Compound, Space group, Theory, Highest polar longitudinal optical phonon frequency [cm⁻¹]
MnV₅O₁₂, C2, r²SCAN+U and HSE06, 946
C₁₈H₆Ca₃O₁₂, R3̄, r²SCAN and r²SCAN+rVV10, 3173